DFT results

Co2TiAs2 [P-3m1], +0.5% uniaxial strain along [1-100] by DFT-LDA → electronic density of states near the Fermi level (within about 0.2 eV) 0.871 states/eV per atom
Mn4ZrFe5 [P4/mmm], at 6 GPa by WC → electronic density of states near the Fermi level (within about 0.2 eV) 1.330 states/eV per atom, spin polarisation of the electronic states near the Fermi level 36.00 %, maximum site-projected spin moment 2.060 μB
In3AuRh2Y3 [P-62m] by DFT (PBEsol) → electronic density of states near the Fermi level (within about 0.2 eV) 0.634 states/eV per atom
LaCo2Ga [P63/mmc], on the lattice of LaPd2Ga by BEEF-vdW (remark: doubtful) → electronic density of states near the Fermi level (within about 0.2 eV) 1.239 states/eV per atom
Rh5HfY4 [P4/mmm], +1% uniaxial strain along [001] by HLE17 → electronic density of states near the Fermi level (within about 0.2 eV) 0.503 states/eV per atom
NiCoZr4 [I422] by DFT (PBEsol) → electronic density of states near the Fermi level (within about 0.2 eV) 1.148 states/eV per atom, shear modulus (VRH average) 27.54 GPa, VRH Young's modulus 77.19 GPa, elastic tensor component C11 178.6 GPa, elastic tensor component C12 141.8 GPa, elastic tensor component C13 92.65 GPa
CuMoF6 [R-3] by vdW-DF-C09 → electronic density of states near the Fermi level (within about 0.2 eV) 0.720 states/eV per atom, spin polarisation of the electronic states near the Fermi level 100 %, maximum site-projected spin moment 1.030 μB
Hf2Cu6C [Fm-3m] by WC → electronic density of states near the Fermi level (within about 0.2 eV) 0.816 states/eV per atom
Ti2WSi2C5 [R3m] by DFT (PBEsol) → electronic density of states near the Fermi level (within about 0.2 eV) 0.333 states/eV per atom
AlIr2Mn [P4/mmm] by HSE06 hybrid DFT → electronic density of states near the Fermi level (within about 0.2 eV) 0.418 states/eV per atom, spin polarisation of the electronic states near the Fermi level 59.06 %, maximum site-projected spin moment 4.090 μB
Sc4CuZnGa2 [R-3m] by LDA (VWN) → electronic density of states near the Fermi level (within about 0.2 eV) 0.809 states/eV per atom
NiNb2 [P4/nmm], on the lattice of Nb2Pd by optPBE-vdW → electronic density of states near the Fermi level (within about 0.2 eV) 1.075 states/eV per atom